reaction of SiF3-PH2 (a cluster model of phosphorus-doped silicon) with water in aqueous solution that cleaves the Si-P bond, 3 additional explicit water molecules, pure water, associative mechanism
functional: ωB97M-V/SMD//B3LYP-D4
remark: this method missed its lab check
electronic energy of the fifth transition state relative to the separated reactants (Si-P breaks and H transfer): -70.7 kJ/mol
electronic energy of the product complex relative to the isolated reactants: -106.6 kJ/mol